Task: estimate the PBEsol+DMFT result for substitutional Cu on the Ni site in ilmenite TiNiO3 in No. 148 (12.5% Cu-doped) (remark: not the ground state).
Answer: largest lasting moment of a d shell in the paramagnet 1.845 μB and largest instantaneous moment of a d shell 1.891 μB

Task: estimate the HSE result for substitutional Hf on the Ti site (next to 3 Al, 12 Mn and 1 Ti) in AlMn8Ti3 in No. 156 (site fraction 1/9) (remark: doubtful: the cells may differ in a second way, such as a distortion that only some of them made, so their differences needn't come from the stated change).
Answer: substitution energy -0.2 eV

Q: What does HSE03 give for SrZn2Al6 in P4/mmm (remark: doubtful)?
A: The density of states within about 0.4 eV of the Fermi level is 0.364 states/eV per atom.

Task: estimate the r²SCAN result for substitutional Mg on the Co site in AlCo2Si2 in No. 164 (site fraction 1/12).
Answer: lattice constant a 3.950 Å, lattice constant c 4.613 Å, mean distance from the doped site to its 11 nearest neighbours 2.616 Å and change in volume per atom 3.590 %

Task: estimate the r²SCAN result for MnZnSiO5 in No. 2 (remark: not the ground state).
Answer: theoretical widest gap near the Fermi level 1.698 eV and theoretical gap between filled and empty levels 1.698 eV

Q: What does r²SCAN give for the (100) surface plane of CoZrBC in No. 129 (8.4 Å slab)?
A: The density of states within about 0.2 eV of the Fermi level is 0.463 states/eV per atom.

Task: estimate the HSE result for substitutional Cu on the Ga site in GaTi2C MAX phase (12.5% Cu-doped).
Answer: density of states within about 0.4 eV of the Fermi level 0.333 states/eV per atom

Task: estimate the PET-OMat-S (machine-learned potential) result for Sn2AlNb5 in No. 140.
Answer: shear modulus (Hill average) 63.23 GPa, Young's modulus (Hill average) 166.2 GPa, elastic constant C11 266.9 GPa, elastic constant C12 92.74 GPa, elastic constant C13 95.56 GPa and elastic constant C33 238.6 GPa